Computed values

r2SCAN+U predicts that monoclinic lanthanum aluminum vanadium oxide (La2AlVO6) (C2/m, #12) has a largest atomic moment of 1.49 μB, a magnetisation of 0.00 T and a lead of parallel spins over the best other order of -5 meV per magnetic atom.
r2SCAN predicts that tetragonal TaPd9In2 intermetallic (P4/mmm, #123) has a bulk modulus of 176 GPa.
r2SCAN gives monoclinic Zr8C2O (C2/m, #12) a volume of 18.1 Å³/atom.
r2SCAN gives monoclinic tantalum niobium telluride (Ta2Nb3Te4) (C2/m, #12) a bulk modulus of 55 GPa.